1. Mg diffusion in bulk hcp Ru: r2SCAN (remark: this method missed its lab check) Mg_Ru–V_Ru pair migration barrier 2.34 eV